Formula & Method & Remark & BDE(0 K) [eV] \\
\hline
gas-phase dissociation GeHEt2 → GeHEt + C2H5 & r2SCAN-D4//ωB97X-D3(BJ) & not checked against measurements & 1.95 \\
removal of one bromine atom from an isolated Si(O)HBr molecule to leave Si(O)H & r2SCAN-D4//ωB97X-D3(BJ) & not checked against measurements & 3.72 \\